Relaxed structures from a DFT study of the reaction SiH3* → SiH2* + H* (decomposition of an adsorbed fragment; the group's H moves to a surface Ge atom that is three or more bonds from its site, and its Si atom bonds to a surface Ge atom that is two bonds from its site) at the two atoms of one dimer (Ge-SiH3 and Ge-H) on otherwise clean Ge(001)-2×1, strained by −3.0% in its plane

They can include metastable forms and reference structures, such as a clean host or a free molecule. Learned potentials proposed many of the starting structures, and made any amorphous part.

A slab (Ge112H36Si), relaxed in r2SCAN+rVV10 with the first 64 atoms held:
149
Lattice="15.5209 0 0 0 15.5209 0 0 0 25" pbc="T T F"
H 1.94 0.792 6
H 5.82 0.792 6
H 9.701 0.792 6
H 13.581 0.792 6
H 1.94 3.088 6
H 5.82 3.088 6
H 9.701 3.088 6
H 13.581 3.088 6
H 1.94 4.672 6
H 5.82 4.672 6
H 9.701 4.672 6
H 13.581 4.672 6
H 1.94 6.968 6
H 5.82 6.968 6
H 9.701 6.968 6
H 13.581 6.968 6
H 1.94 8.552 6
H 5.82 8.552 6
H 9.701 8.552 6
H 13.581 8.552 6
H 1.94 10.849 6
H 5.82 10.849 6
H 9.701 10.849 6
H 13.581 10.849 6
H 1.94 12.433 6
H 5.82 12.433 6
H 9.701 12.433 6
H 13.581 12.433 6
H 1.94 14.729 6
H 5.82 14.729 6
H 9.701 14.729 6
H 13.581 14.729 6
Ge 1.94 1.94 7.026
Ge 5.82 1.94 7.026
Ge 9.701 1.94 7.026
Ge 13.581 1.94 7.026
Ge 1.94 5.82 7.026
Ge 5.82 5.82 7.026
Ge 9.701 5.82 7.026
Ge 13.581 5.82 7.026
Ge 1.94 9.701 7.026
Ge 5.82 9.701 7.026
Ge 9.701 9.701 7.026
Ge 13.581 9.701 7.026
Ge 1.94 13.581 7.026
Ge 5.82 13.581 7.026
Ge 9.701 13.581 7.026
Ge 13.581 13.581 7.026
Ge 0 1.94 8.47
Ge 3.88 1.94 8.47
Ge 7.76 1.94 8.47
Ge 11.641 1.94 8.47
Ge 0 5.82 8.47
Ge 3.88 5.82 8.47
Ge 7.76 5.82 8.47
Ge 11.641 5.82 8.47
Ge 0 9.701 8.47
Ge 3.88 9.701 8.47
Ge 7.76 9.701 8.47
Ge 11.641 9.701 8.47
Ge 0 13.581 8.47
Ge 3.88 13.581 8.47
Ge 7.76 13.581 8.47
Ge 11.641 13.581 8.47
Ge 3.905 0.003 9.916
Ge 7.715 0.003 9.927
Ge 11.629 0.006 9.927
Ge 15.461 0.001 9.917
Ge 3.924 3.872 9.91
Ge 7.743 3.878 9.9
Ge 11.718 3.866 9.897
Ge 15.513 3.88 9.903
Ge 3.89 7.763 9.905
Ge 7.714 7.763 9.91
Ge 11.683 7.776 9.892
Ge 15.476 7.761 9.915
Ge 3.924 11.636 9.926
Ge 7.739 11.639 9.913
Ge 11.668 11.633 9.938
Ge 15.493 11.641 9.91
Ge 9.739 3.844 11.221
Ge 9.712 7.803 11.231
Ge 9.665 0.046 11.335
Ge 1.954 3.897 11.279
Ge 1.925 7.751 11.282
Ge 1.94 11.622 11.281
Ge 9.687 11.621 11.317
Ge 1.922 15.517 11.269
Ge 13.541 0.008 11.437
Ge 5.836 3.869 11.417
Ge 13.624 3.884 11.427
Ge 5.793 7.767 11.419
Ge 13.564 7.763 11.434
Ge 5.848 11.629 11.45
Ge 13.596 11.624 11.446
Ge 5.806 0.021 11.458
Ge 9.858 5.819 12.519
Ge 1.917 1.94 12.676
Ge 2 5.817 12.711
Ge 1.947 9.692 12.697
Ge 9.676 9.675 12.748
Ge 1.938 13.576 12.687
Ge 9.703 13.587 12.709
Ge 9.627 1.999 12.766
Ge 13.548 1.95 12.948
Ge 5.801 5.814 12.9
Ge 13.616 5.818 12.944
Ge 5.827 13.581 12.944
Ge 13.576 13.579 12.937
Ge 5.847 1.964 12.988
Ge 5.781 9.682 12.972
Ge 13.569 9.69 12.976
Ge 7.97 5.797 13.934
Ge 11.562 5.696 14.234
Ge 0.062 1.809 14.296
Ge 3.784 2.101 14.279
Ge 11.53 2.155 14.316
Ge 3.815 5.778 14.325
Ge 0.118 5.99 14.294
Ge 0.089 9.506 14.311
Ge 3.749 9.754 14.31
Ge 11.517 9.76 14.324
Ge 3.804 13.435 14.299
Ge 11.567 13.456 14.321
Ge 0.078 13.703 14.3
Ge 7.843 13.74 14.32
Ge 7.833 1.994 14.448
Ge 7.792 9.576 14.382
Ge 2.863 0.009 15.123
Ge 10.622 0.042 15.128
Ge 1.023 3.891 15.125
Ge 1.018 11.606 15.126
Ge 8.798 11.657 15.197
Ge 10.958 7.691 15.524
Ge 8.575 4.103 15.615
Ge 8.488 7.508 15.612
Ge 3.111 7.764 15.597
Ge 8.29 0.04 16.005
Ge 3.369 3.905 15.98
Ge 11.101 3.976 16.017
Ge 0.594 7.738 16.047
Ge 3.362 11.614 15.981
Ge 11.158 11.621 16.002
Ge 0.516 15.517 15.994
H 6.105 5.831 16.93
H 3.88 7.792 16.937
H 11.535 7.652 16.95
Si 7.587 5.785 17.088
H 7.914 5.836 18.541

A slab (Ge112H36Si), relaxed in r2SCAN+rVV10 with the first 64 atoms held:
149
Lattice="15.5209 0 0 0 15.5209 0 0 0 25" pbc="T T F"
H 1.94 0.792 6
H 5.82 0.792 6
H 9.701 0.792 6
H 13.581 0.792 6
H 1.94 3.088 6
H 5.82 3.088 6
H 9.701 3.088 6
H 13.581 3.088 6
H 1.94 4.672 6
H 5.82 4.672 6
H 9.701 4.672 6
H 13.581 4.672 6
H 1.94 6.969 6
H 5.82 6.969 6
H 9.701 6.969 6
H 13.581 6.969 6
H 1.94 8.552 6
H 5.82 8.552 6
H 9.701 8.552 6
H 13.581 8.552 6
H 1.94 10.849 6
H 5.82 10.849 6
H 9.701 10.849 6
H 13.581 10.849 6
H 1.94 12.433 6
H 5.82 12.433 6
H 9.701 12.433 6
H 13.581 12.433 6
H 1.94 14.729 6
H 5.82 14.729 6
H 9.701 14.729 6
H 13.581 14.729 6
Ge 1.94 1.94 7.026
Ge 5.82 1.94 7.026
Ge 9.701 1.94 7.026
Ge 13.581 1.94 7.026
Ge 1.94 5.82 7.026
Ge 5.82 5.82 7.026
Ge 9.701 5.82 7.026
Ge 13.581 5.82 7.026
Ge 1.94 9.701 7.026
Ge 5.82 9.701 7.026
Ge 9.701 9.701 7.026
Ge 13.581 9.701 7.026
Ge 1.94 13.581 7.026
Ge 5.82 13.581 7.026
Ge 9.701 13.581 7.026
Ge 13.581 13.581 7.026
Ge 0 1.94 8.47
Ge 3.88 1.94 8.47
Ge 7.761 1.94 8.47
Ge 11.641 1.94 8.47
Ge 0 5.82 8.47
Ge 3.88 5.82 8.47
Ge 7.761 5.82 8.47
Ge 11.641 5.82 8.47
Ge 0 9.701 8.47
Ge 3.88 9.701 8.47
Ge 7.761 9.701 8.47
Ge 11.641 9.701 8.47
Ge 0 13.581 8.47
Ge 3.88 13.581 8.47
Ge 7.761 13.581 8.47
Ge 11.641 13.581 8.47
Ge 7.707 -0.001 9.924
Ge 15.459 0 9.915
Ge 3.933 3.883 9.921
Ge 7.742 3.88 9.911
Ge 11.669 3.886 9.933
Ge 15.487 3.882 9.912
Ge 11.68 7.744 9.89
Ge 3.889 7.753 9.899
Ge 7.715 7.757 9.904
Ge 15.472 7.758 9.912
Ge 3.933 11.649 9.905
Ge 7.746 11.645 9.9
Ge 15.517 11.643 9.906
Ge 11.716 11.655 9.891
Ge 3.903 15.518 9.917
Ge 11.634 15.515 9.919
Ge 9.705 7.71 11.233
Ge 9.743 11.68 11.226
Ge 1.917 0.003 11.272
Ge 1.947 3.883 11.271
Ge 9.69 3.902 11.319
Ge 1.924 7.763 11.278
Ge 1.968 11.643 11.279
Ge 9.665 15.489 11.318
Ge 13.54 0.004 11.436
Ge 5.853 3.883 11.448
Ge 5.791 7.749 11.406
Ge 13.564 7.746 11.433
Ge 13.616 11.644 11.422
Ge 5.84 11.665 11.416
Ge 13.588 3.891 11.451
Ge 5.802 15.511 11.46
Ge 9.838 9.697 12.515
Ge 1.933 1.943 12.696
Ge 9.694 1.934 12.71
Ge 1.92 5.82 12.699
Ge 1.979 9.702 12.706
Ge 1.925 13.586 12.7
Ge 9.662 5.842 12.762
Ge 5.81 9.7 12.843
Ge 9.623 13.543 12.751
Ge 5.815 1.942 12.935
Ge 13.569 1.941 12.929
Ge 5.807 5.836 12.933
Ge 13.632 9.702 12.89
Ge 13.578 13.578 12.914
Ge 13.539 5.824 12.954
Ge 5.838 13.57 12.964
Ge 7.951 9.716 13.933
Ge 11.586 9.696 14.185
Ge 0.062 1.807 14.304
Ge 7.83 1.806 14.318
Ge 3.799 2.082 14.307
Ge 11.562 2.091 14.325
Ge 3.793 5.684 14.3
Ge 11.506 5.74 14.333
Ge 0.05 5.968 14.31
Ge 0.097 9.568 14.298
Ge 3.858 9.843 14.315
Ge 3.801 13.447 14.301
Ge 11.548 13.54 14.278
Ge 0.057 13.722 14.314
Ge 7.773 5.934 14.408
Ge 7.821 13.619 14.428
Ge 2.89 0.001 15.125
Ge 0.966 3.889 15.123
Ge 2.916 7.772 15.122
Ge 0.988 11.647 15.125
Ge 10.604 0.044 15.172
Ge 8.773 3.865 15.2
Ge 10.96 7.789 15.521
Ge 10.885 11.573 15.537
Ge 8.481 8.006 15.581
Ge 8.398 11.465 15.561
Ge 0.522 0.008 15.978
Ge 3.335 3.885 15.977
Ge 11.148 3.906 15.99
Ge 0.546 7.77 15.975
Ge 3.358 11.649 15.976
Ge 8.247 15.517 16.012
H 11.53 7.877 16.948
H 11.51 11.546 16.942
H 6.156 9.689 17.042
Si 7.646 9.722 17.097
H 8.064 9.727 18.528
